Computed values

Zn3MgO4 (space group Pmm2) (under uniaxial strain of -1.6% in the [100] direction) was studied in GGA-PBE, where its lattice constant a equals 3.221 Å, its lattice constant b equals 6.514 Å, its lattice constant c equals 4.661 Å, its density equals 4.830 g/cm³, its mean distance to the nearest neighbour equals 1.990 Å and its shortest distance from Zn to its first shell of neighbours equals 1.994 Å.
Within GGA-PBEsol, Cd2PbS3 (space group Cmmm) is found to have a density of 6.034 g/cm³, a mean distance to the nearest neighbour of 2.610 Å, a lattice constant a of 5.138 Å, a lattice constant b of 14.89 Å, a lattice constant c of 3.801 Å and a mean distance from the Pb site to its 8 nearest neighbours of 3.130 Å.